Calculations on an O atom (of a hydroxyl; neighbours Zn at 2.04 Å (which has 5 O), In at 2.14 Å (5 O), Zn at 2.14 Å (4 O); H at 1.017 Å; 1.02 Å from the defect) at interstitial H (charge -1; as a hydroxyl; nearest metals Zn at 2.3 Å, Zn at 2.3 Å, In at 2.5 Å, Zn at 2.6 Å and Zn at 2.6 Å) in amorphous In-Zn oxide (In:Zn = 1:5) with r2SCAN ΔSCF (remark: a learned potential made the glass; it may ionize in a larger cell; metals trap two of the electrons, and in HSE06 such forms are almost never as stable as charge +1; includes a lasting rearrangement of the glass; without the cell's charged background, about 0.2 eV higher per unit of positive charge) yield a core-level O 1s binding-energy shift (relative to its element's mean in the defect-free film) of 1.21 eV.

With r2SCAN, we obtain for the intrinsic stacking fault on (111) in a random diamond-cubic Si0.5Ge0.5 alloy (unsegregated) an expansion normal to the fault of 0.038 Å.

With B3LYP-D4/C-PCM, we obtain for Si-N bond breaking by H2O (HF-assisted, aqueous, Si3N4 cluster model Si(OH)3-NH2) (with 3 extra explicit water molecules and 1 M etchant, via an associative route) (remark: this method missed its lab check; another path, with a much lower barrier, may be taken instead; ωB97M-V's Si-N barriers are far below those from measured etch rates) a Gibbs energy rise at 25 °C (between the two points that set ωB97M-V's barrier) of 11.9 kJ/mol.

With r2SCAN+rVV10, we obtain for the polar Pca2₁ phase of HfO2 with 6.25 cat.% Ti (biaxially strained (-1%) (001) film, one Hf30Ti2O64 special quasi-random supercell, monodomain state, direction 1 the long axis and direction 3 the polar axis, with P measured from fluorite) (remark: not checked against measurements) an elastic constant C11 of 437 GPa, an elastic constant C22 of 421 GPa, an elastic constant C33 of 420 GPa, an elastic constant C23 of 142 GPa, an elastic constant C13 of 126 GPa and an elastic constant C12 of 176 GPa.

Calculations on a Ni substitutional on Cu in theta-copper dialuminide [No. 140] with r2SCAN (remark: not checked against measurements) yield a lowest principal value of the elastic dipole (positive if it expands the crystal) of -2.4 eV, a middle principal value of the elastic dipole (positive if it expands the crystal) of -1.8 eV and a highest principal value of the elastic dipole (positive if it expands the crystal) of -1.8 eV.

Calculations on the reaction MoOF5* + H2 → MoHF5(OH)* on amorphous HfO2 with 6.7 OH per nm², carrying the product of MoF6 → MoF5* + F* (with one of the surface's O pulled off it and onto the Mo in the product's settled form) (1.19 nm² cell, gas at 10 Pa) with transition-state theory on rev-vdW-DF2//r2SCAN+rVV10 (remark: not checked against measurements; one patch of a glass that a learned potential made; the precursor's own reaction is doubtful; the product can fall back, so it assumes a further step that takes 1 s; with estimated vibrations) yield a log10 of the net rate per site in s⁻¹, ignoring competing reactions (150 °C) of -23.8, a log10 of the net rate per site in s⁻¹, ignoring competing reactions (250 °C) of -21.2, a log10 of the net rate per site in s⁻¹, ignoring competing reactions (350 °C) of -19.4 and a log10 of the net rate per site in s⁻¹, ignoring competing reactions (450 °C) of -18.1.

With PBEsol + Landauer transport, we obtain for the contact between two (001) faces of C54-phase TiSi2 with 3.4 interfacial fluorine atoms per square nanometer (bottom → top, 0° between close-packed rows, axes a < b < c) (remark: the same calculation in r2SCAN missed its lab check on sharp joins of pure metals; an idealized interface) a specific resistance of 1.99 fΩ m², a mean electron reflection probability of 51.7 % and a Landauer conductance per area of 0.2598 ×10¹⁵ S/m².

With r2SCAN with half a core hole, we obtain for an O atom (neighbours Zn at 2.01 Å (which has 4 O), In at 2.14 Å (5 O), In at 2.21 Å (6 O), In at 2.23 Å (5 O)) in In-Ga-Zn oxide (amorphous, 3:1:2 metal atomic ratio) (quenched structure 4, no defects, broadening of 1 eV, energy axis shifted so the ZnO peak matches experiment) (remark: not checked against measurements; a learned potential made the glass) a peak cross-section of the O K-edge absorption (1st of 3 peaks) of 0.95 Mb, a peak cross-section of the O K-edge absorption (2nd of 3 peaks) of 0.93 Mb and a peak cross-section of the O K-edge absorption (3rd of 3 peaks) of 0.71 Mb.